Simulation summary

At the r2SCAN level, an isolated Cu solute atom in Ta-W compound Ta3W (No. 71) shows a binding energy of Cu with a vacancy of 0.42 eV.

According to r2SCAN, an isolated Cu solute atom in β-BW has a binding energy of Cu with a vacancy of -0.07 eV.